Calculated properties

Task: estimate the r2SCAN+rVV10 result for a free-standing (001) film of 6 cation layers cut from monoclinic (P21/c) ZrO2 (2×1 cell, bare, doped with 1 Al for Zr and 1 F for O per 54 Å² cell, dopants in the middle layers) (remark: not checked against measurements).
Answer: average ECN of Al 5.1, average Al bond length 1.907 Å, mean QTAIM charge of Al 2.52 e, mean F–cation coordination number 2, average F bond length 2.260 Å and mean QTAIM charge of F -0.83 e